{"compound": "adsorbate-free W(110) against non-crystalline Si3N4 with 4.3 NH2 and 4.3 NH per square nanometre", "system": "initial uptake of methoxo(methyl)bis(methylcyclopentadienyl)hafnium after the inhibitor bis(dimethylamino)dimethylsilane (100 Pa; a full layer wherever it stays), at 10 Pa precursor", "method": "transition-state theory on optB88-vdW//r²SCAN+rVV10 (no better than guessing on published processes)", "remark": "r2SCAN+rVV10 missed its lab check on sticking probabilities; first steps on ideal surfaces, not a film's selectivity; one patch of a glass that a learned potential made; the slab has a lower form; this approach missed its lab check on selectivity; uptake on W(110) may be too high", "log10 of the uptake rate ratio of W(110) to Si3N4 at 150 °C": -4.8, "log10 of the uptake rate ratio of W(110) to Si3N4 at 250 °C": -3.8, "log10 of the uptake rate ratio of W(110) to Si3N4 at 350 °C": -3.0}